Calculated properties

Formula  Space group  System  Functional  Remark  Result
gas-phase dissociative ionization e⁻ + Se(NEtMe)(OH) → Se(NEtMe) + OH⁺ + 2 e⁻  -  -  PBE0-D3(BJ)//ωB97X-D3(BJ)  not checked against measurements  thermochemical threshold at 0 K 15.44 eV
carbon  Fd-3m, cubic  substitutional Gd impurity (Gd_C)  r²SCAN with HSE06 band edges  not converged with the cell's size; an unsure finite-size correction; the host's gap may be too narrow; this method missed its lab check; 4f levels left out  (2+/+) charge transition level above the VBM 0.42 eV; (2+/+) charge transition level below the CBM 4.87 eV
CH3NHCH2 adsorbed on Co(0001)  -  -  rev-vdW-DF2  this method missed its lab check  formation energy taking CH4(g), NH3(g) and H2(g) as reference states 1.29 eV
GaN  P63mc  wurtzite structure, in uniaxial strain normal to (11-20), lateral lattice held  RPBE  not checked against measurements  ideal strength under uniaxial strain (first maximum of the true stress) 32.5 GPa; engineering tensile strain at peak stress 24 %
Pca2_1 ZrO2 (110) slab in vacuum (6 cation layers)  -  polar axis: c, adsorbates: none  HSE06 on r²SCAN+rVV10 geometries  not checked against measurements  surface energy γ (mean of both faces) 1.5 J/m²; E_rel (reference: bulk monoclinic P21/c) 648.1 meV per cation; bulk energy difference ΔE, parent phase minus monoclinic (P21/c) phase 62.7 meV per cation; absolute difference in E_vac between the top and bottom surfaces 0.01 eV
HF on β-Si3N4(0001) with 6.0 Cl and 6.0 NH per nm²  -  associative (non-dissociative) adsorption at 0.67 nm⁻²  r²SCAN+rVV10  at best metastable, as a reacted form is lower in r2SCAN+rVV10  E_def,surf 0.01 eV; adsorbate preparation energy 0.00 eV; ΔE_int of the deformed adsorbate and slab -0.20 eV; nonlocal dispersion contribution to the adsorption energy -0.06 eV; change in vibrational zero-point energy (ZPE) due to adsorption 0.04 eV; maximum harmonic frequency of the adsorbate 3899 cm⁻¹
Si-H bond oxidation by aqueous HO2⁻ (SiGe cluster model Si(GeH3)2(SiH3)-H)  -  microsolvated by 3 additional H2O, c(etchant) = 1 mol/L, oxidation in multiple steps  LC-ωPBE-D3(BJ)/SMD//B3LYP-D4  this method missed its lab check  reactant-complex free energy at 25 °C, referenced to the free reactants 31.7 kJ mol⁻¹; activation free energy from the separated reactants to the first transition state (Si–O bond formation) at 25 °C 41.9 kJ mol⁻¹; G(adduct intermediate) − G(separated reactants) at 25 °C 28.0 kJ mol⁻¹; relative Gibbs energy of TS2 at 25 °C (forming H–O, breaking Si–H and O–O, separated reactants = 0) 122.6 kJ mol⁻¹; relative free energy of the product complex (PC) at 25 °C, with the sum of the isolated reactants set to zero -406.8 kJ mol⁻¹
sinoite (disilicon dinitride oxide)  -  Ti interstitial (Ti_i)  HSE06  a lower state may be missing; this method missed its lab check  most positive stable charge 3 e
thiophene adsorbed on bare monoclinic WO3(001)  -  associative (non-dissociative) adsorption at 0.92 nm⁻²  r²SCAN+rVV10  -  net QTAIM charge of the adsorbate 0.12 e; change in vacuum level on adsorption -0.52 eV
interstitial-type H defect near the boundary of non-crystalline SiO2 on non-crystalline InGaZnO4  -  host a-InGaZnO4, depth from interface 2: 1.9 Å, bonded neighbors: 1 O at q = +1, 1 Zn at q = -1  HSE06  one site in one model; one charge is only metastable; the glass itself may hold the carrier; this method missed its lab check; includes rebonding  mass-weighted displacement ΔQ between charge states +1 and -1 12.3 amu^½ Å
Si(100)-(2×1), with one H on each dimer atom  -  C atom (in C5H3F6O2; bonded to H and 2 C) of reacted hexafluoroacetylacetone (enol) (turned into C5H3F6O2 (with H from the slab, on Si)), coverage 0.85 per nm²  HSE06 ΔSCF on r²SCAN+rVV10 geometries  not checked against measurements; other products may be lower  C 1s CLS (ref. C bonded to H and 2 C in Hhfac gas) -2.30 eV
the aqueous cleavage of the Si-O bond of Si(CH3)2(CH2OC(O)(C(CH3)(=CH2)))-OCH2CH3 by acid hydrolysis with H3O⁺  -  3 further explicit waters, etchant at 1 mol/L, associative path  B3LYP-D4/C-PCM  this method missed its lab check  Gibbs free energy increase at 25 °C between the two points that define the ωB97M-V barrier 72.7 kJ mol⁻¹
gas-phase silylation reaction TiF4 + Si2Cl6 → Ti(SiCl3)F3 + SiCl3F  -  -  transition-state theory with Eckart tunneling on PBE0-D3(BJ)//ωB97X-D3(BJ)  not checked against measurements; a far lower saddle may exist; another path may be far faster  log10 of the high-pressure-limit rate constant (cm³ molecule⁻¹ s⁻¹) at 100 °C -42.6; log10 of the high-pressure-limit rate constant (cm³ molecule⁻¹ s⁻¹) at 200 °C -36.7; log10 of the high-pressure-limit rate constant (cm³ molecule⁻¹ s⁻¹) at 300 °C -32.8; log10 of the high-pressure-limit rate constant (cm³ molecule⁻¹ s⁻¹) at 400 °C -30.1
the reaction Mo(CH2CHCH2)Cp(CO)2(g) + 16/3 O3(g) → Mo(s) + 8 CO2(g) + 2 CO(g) + 5 H2(g)  -  -  r²SCAN+rVV10//rev-vdW-DF2  this method missed its lab check, putting depositions too far uphill  ΔE_elec of reaction -38.74 eV; ΔG_rxn (200 °C, each gas at 1 bar) -44.80 eV; ΔG_rxn (300 °C, each gas at 1 bar) -45.91 eV; ΔG_rxn (400 °C, each gas at 1 bar) -47.02 eV
bare Cu(111)  -  reaction HfCp(NMe2)3 → Hf(C5H5)(NMe2)2* + NMe2* (HfCp(NMe2)3 = (cyclopentadienyl)tris(dimethylamido)hafnium) at a full inhibitor layer of 1,2,4-triazole (bound by triazole → C2H2N3* + ½ H2; 5.4 per nm²), 1.48 nm² cell  r²SCAN+rVV10  an unconfirmed saddle; the inhibitors move aside, over an unknown barrier  q_Bader of the reacting Cu atom at the transition state 0.26 e; q_Bader of the reacting Hf atom at the transition state 2.38 e; q_Bader of the reacting N atom at the transition state -1.14 e
tetragonal strontium titanate  I4/mcm, tetragonal  vacant Sr site (Va_Sr), charge -1, spin 1/2, about C1 symmetry, nucleus: O with 2 Ti at 1.86 to 1.98 Å and 3 Sr at 2.68 to 2.83 Å, 2.79 Å from the atom with the most spin, mean of 2 alike  r²SCAN on HSE06 geometries  this charge is never the stable one; some of the distortion may be the host's own; in a test radical the isotropic part was over 25% off the all-electron value  ¹⁷O hyperfine coupling (A_xx + A_yy + A_zz)/3 -4.87 MHz; ¹⁷O anisotropic HFCC A_aniso (A∥ = A_iso + 2A_aniso) -5.51 MHz
a-Ga-Zn-O (cation ratio Ga:Zn = 1:1)  -  Zn atom (bonded to 4 O; 3.40 Å from the defect) at interstitial H (charge -1; as a hydroxyl; nearest metals Ga at 2.4 Å, Zn at 2.4 Å, Ga at 2.7 Å, Ga at 2.8 Å and Ga at 2.8 Å)  LAK on r²SCAN geometries  such values missed their lab check; a learned potential made the glass; metals trap two of the electrons, and in HSE06 such forms are almost never as stable as charge +1; includes a lasting rearrangement of the glass  ⁶⁷Zn NQCC (C_Q) 15.2 MHz
CH2 adsorbed on the amorphous SiO2 surface carrying 4.1 OH per square nanometre  -  associative (non-dissociative) adsorption at 0.69 nm⁻²  r²SCAN+rVV10  one small patch, and a learned potential made the glass; the surface is metastable, as it has a lower form; at best metastable, as a reacted form is lower in r2SCAN+rVV10  shortest nonbonded H···O distance between adsorbate H and surface O 2.46 Å; largest change in C–H bond distance upon adsorption 0.002 Å
gas-phase dissociative ionization e⁻ + VO(OiPr)2 → V(OiPr)2⁺ + O + 2 e⁻  -  -  ωB97M-V//ωB97X-D3(BJ)  not checked against measurements  thermochemical threshold at 0 K 12.67 eV
bare Al(110) following chlorine adsorption, 4.4 × 10¹⁴ cm⁻² Cl added  -  reaction Cl(g) → Cl(surface), 0.90 nm^2 surface supercell  r²SCAN+rVV10  this method missed its lab check  mean ΔE_rxn from zero up to this coverage -3.82 eV
the gas-phase dissociation V(OH)2 → V(OH) + OH  -  -  B2GP-PLYP-D3(BJ)//ωB97X-D3(BJ)  not checked against measurements  bond strength (BDE, 0 K) 5.27 eV
amorphous Al2O3 with 7.2 OH per nm²  -  MoOCl4 adsorbed on a full inhibitor layer of butylphosphonic acid (bound by BuPO3H2 + OH* → PC4H10O3* + H2O; 5.4 per nm²), less one molecule per cell,, 1.11 nm² cell  optB88-vdW//r²SCAN+rVV10  not checked against measurements; includes a rearrangement of the surface; one patch of a glass that a learned potential made; the reference layer relaxed to a lower form; the slab has a lower form  energy of molecular adsorption, with negative values meaning bound -1.10 eV
hydrogen–titanium neutral-atom pair in isolation  -  lowest state found, positive when the dipole vector (− to +) points toward Ti  scalar-relativistic r²SCAN  -  electric dipole moment μ(r = 0.6 Å) 1.03 D; electric dipole moment μ(r = 0.7 Å) 1.22 D; electric dipole moment μ(r = 0.8 Å) 1.26 D; electric dipole moment μ(r = 0.9 Å) 1.24 D; electric dipole moment μ(r = 1 Å) 1.26 D; electric dipole moment μ(r = 1.1 Å) 1.30 D
the gas-phase dissociative ionization e⁻ + BO(OH) → B(OH)⁺ + O + 2 e⁻  -  -  CCSD(T)//ωB97X-D3(BJ)  not checked against measurements  thermochemical threshold at 0 K 17.33 eV